Computed values

Task: estimate the r²SCAN result for InAl3AsPSb2 [I212121].
Answer: enthalpy of formation -0.36 eV per atom

Q: What does GGA-PBEsol give for FeCu₂ [Fmmm] (remark: not the ground state)?
A: The enthalpy of formation is 0.23 eV per atom.

Task: estimate the SCAN+rVV10 result for K2Ba2SbBi [P4mm].
Answer: enthalpy of formation -0.76 eV per atom

Task: estimate the PET-OMat-S (machine-learned potential) result for SiTe2 [P63/mmc] (remark: doubtful: it includes the strain energy of another functional's geometry).
Answer: enthalpy of formation 0.26 eV per atom

Task: estimate the LDA result for Hf₂Ir₂Co₂SnAl [P4̄m2] (remark: doubtful: it includes the strain energy of another functional's geometry).
Answer: enthalpy of formation -0.65 eV per atom

Task: estimate the LDA result for Y₂ZrCu₆ [P6/mmm] (remark: doubtful: it includes the strain energy of another functional's geometry).
Answer: enthalpy of formation -0.16 eV per atom

Q: What does SevenNet-l3i5 (machine-learned potential) give for PbNb₆O₁₆ [Amm2]?
A: The enthalpy of formation is -2.42 eV per atom.

Q: What does MACE-MPA-0 (machine-learned potential) give for Sn₃S₃Se₂Te [P3m1] (remark: doubtful: it includes the strain energy of another functional's geometry)?
A: The enthalpy of formation is -0.30 eV per atom.

Task: estimate the MS2 result for Ca2InAgTe4 [P2/m] (remark: doubtful: it includes the strain energy of another functional's geometry).
Answer: enthalpy of formation -0.83 eV per atom

Task: estimate the GGA-PBEsol result for Co7NiGe4 [C2/m].
Answer: enthalpy of formation -0.19 eV per atom

Task: estimate the rVV10 result for C26H26Br2N2O3 [P-1].
Answer: enthalpy of formation -0.13 eV per atom

Q: What does GGA-PBEsol give for Mn₃Si [Pm3̄n]?
A: The enthalpy of formation is -0.34 eV per atom.
As measured, Mn3Si (Fm-3m) has a formation enthalpy of -137 kJ/mol (298 K).

Task: estimate the HSE result for NiGeO3 [R32] (R32 order with 88% unlike pairs) (remark: not the ground state).
Answer: enthalpy of formation -1.56 eV per atom

Task: estimate the PET-OMat-S (machine-learned potential) result for Nb₆Pd₃Au [Amm2].
Answer: enthalpy of formation -0.23 eV per atom

Q: What does r²SCAN give for CrIr2 [Cm]?
A: The enthalpy of formation is -0.07 eV per atom.

Task: estimate the OFR2 result for LiAu2 [Fd-3m].
Answer: enthalpy of formation -0.30 eV per atom

Q: What does HSE give for Cd2MgSe3 [Immm]?
A: The enthalpy of formation is -0.85 eV per atom.

Q: What does PET-OMAD-S (machine-learned potential) give for MgCdPt3Si [R3m]?
A: The enthalpy of formation is -0.66 eV per atom.

Q: What does LDA give for CsNa₂Sb [R3m] (remark: doubtful: it includes the strain energy of another functional's geometry)?
A: The enthalpy of formation is -0.41 eV per atom.

Q: What does HSE give for Hf₃Co₂Pt₂Si₅ [Pmm2] (remark: doubtful: it includes the strain energy of another functional's geometry)?
A: The enthalpy of formation is -0.70 eV per atom.

Q: What does HSE give for Fe₅Pt₄Mn [P4/mmm]?
A: The enthalpy of formation is -0.40 eV per atom.

Task: estimate the PET-OMAD-S (machine-learned potential) result for AuAlGeSe4 [I-4].
Answer: enthalpy of formation -0.38 eV per atom

Q: What does r²SCAN give for cubic double perovskite Pb₂InNbO₆?
A: The enthalpy of formation is -2.01 eV per atom.

Task: estimate the rev-vdW-DF2 result for ZrPt₂SSe₅ [P3m1].
Answer: enthalpy of formation -0.71 eV per atom

Task: estimate the rev-vdW-DF2 result for ScCu₃P₂ [P3̄m1].
Answer: enthalpy of formation -0.52 eV per atom

Task: estimate the GGA-PBEsol result for MgLa₂N [P6₃/mmc].
Answer: enthalpy of formation -0.72 eV per atom

Task: estimate the HSE result for Ca₂PtO₄ [Cmmm].
Answer: enthalpy of formation -2.09 eV per atom

Q: What does r2SCAN+rVV10 give for Sc4PtAu2Ga [R-3m]?
A: The enthalpy of formation is -0.94 eV per atom.

Task: estimate the PET-OMat-S (machine-learned potential) result for NiCu₄Al₅ [P3m1].
Answer: enthalpy of formation -0.13 eV per atom

Q: What does GGA-PBEsol give for La₅As₄Bi [I4/mmm]?
A: The enthalpy of formation is -1.41 eV per atom.

Q: What does r²SCAN give for thortveitite-type Sc2Ge2O7 [C2/m]?
A: The enthalpy of formation is -2.79 eV per atom.

Q: What does N12 give for Ag₅Cu₃ [P2/m]?
A: The enthalpy of formation is 0.06 eV per atom.